Simulation summary

- La2Pd6Ge (Fm-3m): DFT (r2SCAN) energy of formation -0.83 eV per atom